Compound  Space group  Method  Mean atomic volume [Å³ per atom]
hexagonal indium vanadium chloride (In2V3Cl8)  P63/mmc  r2SCAN+rVV10  25.6
cubic Ca24Sn3PoO32  Pm-3m  r2SCAN meta-GGA  14.5